The reaction Hf(NEtMe)4 → C12H31HfN4* + H* (by C-H scission; Hf(NEtMe)4 = tetrakis(ethylmethylamido)hafnium) at a full inhibitor layer of trimethoxy(propyl)silane (bound by Si(nPr)(OMe)3 → SiC6H15O3* + ½ H2; 1.9 per nm²) on bare (0001) face of ruthenium (1.57 nm² cell, gas at 10 Pa) was studied in transition-state theory on rev-vdW-DF2//r2SCAN+rVV10 (remark: not checked against measurements; an unconfirmed saddle; the inhibitors move aside, over an unknown barrier; with estimated vibrations), where its Arrhenius activation energy of the reaction from the adsorbed state at 250 °C equals 1.05 eV, its common logarithm of the forward reaction rate coefficient (per second, from the adsorbed state) at 250 °C equals -0.4, its lg(k_rev/s⁻¹), T = 250 °C equals 6.2 and its log10 of the reaction probability at 250 °C equals -14.6.

Within transition-state theory on rev-vdW-DF2//r2SCAN+rVV10, the reaction MoCl5 → MoCl4* + Cl* at a full inhibitor layer of butanethiol (bound by BuSH → C4H9S* + H*; 0.7 per nm²) on dried a-SiO2 with strained, exposed Si sites and 1.4 free OH/nm² (1.45 nm² cell, gas at 10 Pa) (remark: not checked against measurements; one patch of a glass that a learned potential made; the slab has a lower form; with estimated vibrations) is found to have an Arrhenius activation energy of the reaction from the adsorbed state at 400 °C of 0.95 eV, a common logarithm of the forward reaction rate coefficient (per second, from the adsorbed state) at 400 °C of 6.1, a lg(k_rev/s⁻¹), T = 400 °C of 3.1 and a log10 of the forward rate per site in s⁻¹ at 400 °C, ignoring the reverse reaction of -3.4.

Within transition-state theory on rev-vdW-DF2//r2SCAN+rVV10, the reaction Hf(NMe2)4 → HfC8H24N4(H)* (in which the surface's O-H bond parts, with what it took from the surface in brackets; Hf(NMe2)4 = tetrakis(dimethylamido)hafnium) at a full inhibitor layer of 2,2,6,6-tetramethyl-3,5-heptanedione (enol) (bound by Hthd + OH* → C11H19O2* + H2O; 1.7 per nm²) on amorphous HfO2 with 6.7 OH/nm² (1.19 nm² cell, gas at 10 Pa) (remark: not checked against measurements; one patch of a glass that a learned potential made; with estimated vibrations) is found to have an Arrhenius activation energy of the reaction from the adsorbed state at 250 °C of 1.73 eV, a common logarithm of the forward reaction rate coefficient (per second, from the adsorbed state) at 250 °C of -6.6, a lg(k_rev/s⁻¹), T = 250 °C of 1.8 and a log10 of the forward rate per site in s⁻¹ at 250 °C, ignoring the reverse reaction of -17.3.

Within transition-state theory on r2SCAN+rVV10, the reaction [C5H7O2]* + Hf(MeCp)2Me(OMe) → Me* + [C5H7O2]Hf(MeCp)2(OMe) (Hf(MeCp)2Me(OMe) = methoxo(methyl)bis(methylcyclopentadienyl)hafnium) at a full inhibitor layer of acetylacetone (enol) (bound by Hacac + NH2* → C5H7O2* + NH3; 3.4 per nm²) on amorphous Si3N4 with 4.3×10¹⁴ cm⁻² NH2 and 4.3×10¹⁴ cm⁻² NH (1.16 nm² cell, gas at 10 Pa) (remark: not checked against measurements; from a constrained structure, not a true saddle; its edge-sharing tetrahedra may be unusually reactive; one patch of a glass that a learned potential made; the slab has a lower form; with estimated vibrations) is found to have an Arrhenius activation energy of the reaction from the adsorbed state at 250 °C of 5.93 eV, a log10 of the prefactor of the reaction from the adsorbed state in s⁻¹ at 250 °C of 9.8, a common logarithm of the forward reaction rate coefficient (per second, from the adsorbed state) at 250 °C of -47.3 and a log10 of the reaction probability at 250 °C of -59.4.

The reaction MoCl5 → MoCl4* + Cl* at a full inhibitor layer of butylphosphonic acid (bound by BuPO3H2 → PC4H10O3* + ½ H2; 5.6 per nm²) on clean TiN(100) (1.78 nm² cell, gas at 10 Pa) was studied in transition-state theory on optB88-vdW//r2SCAN+rVV10 (remark: not checked against measurements; a surface atom is drawn up, over an unknown barrier; from a constrained structure, not a true saddle; the adsorbed precursor is ionized, so this holds only at about one per cell; with estimated vibrations), where its Arrhenius activation energy of the reaction from the adsorbed state at 400 °C equals 6.07 eV and its common logarithm of the forward reaction rate coefficient (per second, from the adsorbed state) at 400 °C equals -34.7.

Within transition-state theory on r2SCAN+rVV10, the reaction Ru(tmm)(CO)3 → Ru(tmm)(CO)2* + CO (Ru(tmm)(CO)3 = tricarbonyl(trimethylenemethane)ruthenium) at a full inhibitor layer of bis(dimethylamino)dimethylsilane (bound by SiMe2(NMe2)2 + H* → SiC4H12N* + C2H7N; 1.8 per nm²), less one molecule per cell, on amorphous Al2O3 with 7.2 OH per nm² (1.11 nm² cell, gas at 10 Pa) (remark: not checked against measurements; an unconfirmed saddle; one patch of a glass that a learned potential made; the slab has a lower form; with estimated vibrations) is found to have an Arrhenius activation energy of the reaction from the adsorbed state at 250 °C of 1.63 eV, a log10 of the prefactor of the reaction from the adsorbed state in s⁻¹ at 250 °C of 13.4, a common logarithm of the forward reaction rate coefficient (per second, from the adsorbed state) at 250 °C of -2.3, a lg(k_rev/s⁻¹), T = 250 °C of 5.5 and a log10 of the reaction probability at 250 °C of -13.2.

The reaction Hf(OtBu)4 → C16H35HfO4* + H* (by C-H scission; Hf(OtBu)4 = tetrakis(tert-butoxo)hafnium) at a full inhibitor layer of pyridine (bound by pyridine → C5H4N* + ½ H2; 4.7 per nm²), less one molecule per cell, on bare (111) face of copper (1.48 nm² cell, gas at 10 Pa) was studied in transition-state theory on r2SCAN+rVV10 (remark: not checked against measurements; with estimated vibrations), where its Arrhenius activation energy of the reaction from the adsorbed state at 250 °C equals 1.52 eV, its log10 of the prefactor of the reaction from the adsorbed state in s⁻¹ at 250 °C equals 11.6, its common logarithm of the forward reaction rate coefficient (per second, from the adsorbed state) at 250 °C equals -3.1, its lg(k_rev/s⁻¹), T = 250 °C equals 9.3 and its log10 of the reaction probability at 250 °C equals -15.7.

The reaction MoCl5 → MoCl4* + Cl* at a full inhibitor layer of 3-hexyne (bound by hexyne → C6H9* + ½ H2; 3.4 per nm²) on bare (110) face of tungsten (1.48 nm² cell, gas at 10 Pa) was studied in transition-state theory on rev-vdW-DF2//r2SCAN+rVV10 (remark: not checked against measurements; each molecule is taken to wait as the bound ion; from a constrained structure, not a true saddle; the adsorbed precursor is ionized, so this holds only at about one per cell; the inhibitors move aside, over an unknown barrier; the top may be a constrained point on the way into the layer; with estimated vibrations), where its Arrhenius activation energy of the reaction from the adsorbed state at 400 °C equals 1.82 eV, its common logarithm of the forward reaction rate coefficient (per second, from the adsorbed state) at 400 °C equals -1.5 and its log10 of the forward rate per site in s⁻¹ at 400 °C, ignoring the reverse reaction equals -6.1.

Within transition-state theory on optB88-vdW//r2SCAN+rVV10, the reaction Mo(PhEt)2 → C16H19Mo* + H* (by C-H scission; Mo(PhEt)2 = bis(ethylbenzene)molybdenum) at a full inhibitor layer of 3-hexyne (bound by hexyne → C6H9* + ½ H2; 3.3 per nm²), less one molecule per cell, on bare (110) face of molybdenum (1.54 nm² cell, gas at 10 Pa) (remark: not checked against measurements; with estimated vibrations) is found to have an Arrhenius activation energy of the reaction from the adsorbed state at 250 °C of 0.61 eV, a common logarithm of the forward reaction rate coefficient (per second, from the adsorbed state) at 250 °C of 6.6 and a lg(k_rev/s⁻¹), T = 250 °C of 2.9.

Within transition-state theory on ωB97M-V//r2SCAN+rVV10, the reaction O-H* + Hf(NMe2)4 → O-Hf(NMe2)3* + HNMe2 (Hf(NMe2)4 = tetrakis(dimethylamido)hafnium) at a full inhibitor layer of (dimethylamino)trimethylsilane (bound by SiMe3(NMe2) + H* → SiC3H9* + C2H7N; 3.9 per nm²), less one molecule per cell, on amorphous Ta2O5 with 4.7 OH per nm² (1.27 nm² cell, gas at 10 Pa) (remark: not checked against measurements; an unconfirmed saddle; one patch of a glass that a learned potential made; the slab has a lower form; with estimated vibrations) is found to have an Arrhenius activation energy of the reaction from the adsorbed state at 250 °C of 0.17 eV, a common logarithm of the forward reaction rate coefficient (per second, from the adsorbed state) at 250 °C of 8.1, a lg(k_rev/s⁻¹), T = 250 °C of 9.3 and a log10 of the reaction probability at 250 °C of -5.7.